ZrTi₂Se₆ [C2/m], biaxially strained by -1% in the (001) plane
functional: r2SCAN+D3(BJ)
D(E) averaged from about 0.2 eV below to about 0.2 eV above E_F: 0.138 states/eV per atom
strain energy: 1.142 meV atom⁻¹
average in-plane stress (σ_xx + σ_yy)/2 (tensile > 0): -0.637 GPa